Simulation summary

orthorhombic TaVNbWO₈ in Imm2
functional: PET-OMat-S (machine-learned potential)
remark: doubtful: the cell and its end members may not have kept one structure
Ta₂NbWO₈–V₂NbWO₈ mixing energy (Imm2 endmembers as reference): -47.25 meV atom⁻¹